Computed values

We ran HSE06 on the Mg_Zr-Si_Zr complex in monoclinic zirconia (charge -1, spin 1/2, about C1 symmetry, nucleus: Zr with 7 O at 2.09 to 2.19 Å, 2.09 Å from the atom with the most spin) (remark: this charge is never the stable one; the isotropic part lacks core polarization) and found that its axial ⁹¹Zr hyperfine coupling b (A∥ = a + 2b) is 0.50 MHz.